First-principles data

| formula | symmetry | case | method | remark | result |
|---|---|---|---|---|---|
| beta-MoSi2 | - | point defect Al_Mo, substitution level 1/9 | hybrid DFT (HSE06) | - | calculated highest occupied to lowest unoccupied eigenvalue gap 0.000 eV |
| (110) Sn3AsTe2 surface | I4/mmm | 9.1 Å thin film | DFT (r2SCAN) | - | electronic DOS in a window of about ±0.2 eV centered on the Fermi energy 0.431 states/eV per atom |
| UBi2 | P4/nmm | point defect Mg_Bi (5-fold site), dopant: Mg, 25% | DFT-PBEsol | not the ground state | electronic DOS in a window of about ±0.4 eV centered on the Fermi energy 2.496 states/eV per atom; spin polarization near EF 80.40 %; total spin moment per cell 5.933 μB; largest on-site spin moment 2.533 μB |
| TaMo4Se10 | P1 | - | HSE06+D3(BJ) | - | electronic DOS in a window of about ±0.4 eV centered on the Fermi energy 0.269 states/eV per atom |